Simulation summary

Compound & Space group & System & Theory & Result \\
\hline
tetragonal Cd1 Cu1 Mg1 S4 Tl1 & I-4, No. 82 & - & r2SCAN+rVV10 & volume 22.8 Å³ per atom \\
triclinic K2 O7 Sn3 & P-1, No. 2 & - & r2SCAN+rVV10 & energy of formation -1.91 eV per atom \\
monoclinic N6 Ti3 Zr2 & C2/m, No. 12 & - & a learned potential, on slabs that it relaxed and DFT didn't & mean surface energy of the equilibrium shape, from slabs that a learned potential relaxed and DFT didn't 1.58 J/m²; share of the equilibrium shape on its main form of face, from slabs that a learned potential relaxed and DFT didn't 47 %; flatness of the equilibrium shape, from slabs that a learned potential relaxed and DFT didn't 1.07; elongation of the equilibrium shape, from slabs that a learned potential relaxed and DFT didn't 1.02; sphericity of the equilibrium shape, from slabs that a learned potential relaxed and DFT didn't 0.83 \\
orthorhombic Al2 Be1 Ga1 Ge1 N5 & Cmc21, No. 36 & - & HSE06 with spin-orbit coupling where it matters, at 300 K & density-of-states mass of the electrons in HSE06 0.31 mₑ \\
orthorhombic GdAlO3 & - & H interstitial & r2SCAN & volume that one added H atom takes up 5.5 Å³; change of the cell's net moment with one H atom added 0.05 μB \\
pyrochlore Y2Pt2O7 & - & - & r2SCAN+rVV10 & energy of formation -2.30 eV per atom \\
tetragonal F1 O2 V1 & P4/n, No. 85 & - & r2SCAN+rVV10 & net moment 0.00 μB per atom \\
tetragonal Cd1 Ge1 N2 & I-42d, No. 122 & - & HSE06+D3 & energy of formation -0.07 eV per atom \\
K9HC13O(OH)8 & P1 & - & r2SCAN+rVV10 & energy of formation -0.95 eV per atom \\
monoclinic Ag1 In1 O7 P2 & P21/c, No. 14 & - & r2SCAN & bulk modulus 79 GPa \\
HgIn2S4 & Fd-3m & - & DD-r2SCANH with spin-orbit coupling & excess of the least direct gap over the band gap by DD-r2SCANH 0.23 eV \\
trigonal Se1 Te2 & P-3m1, No. 164 & - & rev-vdW-DF2 & volume 28.8 Å³ per atom \\
rhombohedral K2 Nb1 O6 Ta1 & R3, No. 146 & - & the study of doping limits (r2SCAN, against HSE06's band edges) & n-type doping limit below the conduction-band bottom 0.15 eV; p-type doping limit above the valence-band top 1.28 eV \\
rhombohedral B2 Ba3 O6 & R-3c, No. 167 & - & r2SCAN & binding energy of a hydrogen-like donor 93.3 meV; orbital radius of a hydrogen-like donor 7.6 Å; static permittivity that screens a point charge 11.0 \\
tetragonal Au1 Ti1 W2(001) surface & P4/nmm, No. 129 & - & r2SCAN & adsorption energy of whole H2O in r2SCAN -0.32 eV \\
AlB2 & P6/mmm & - & PBEsol & net moment 0.00 μB per atom \\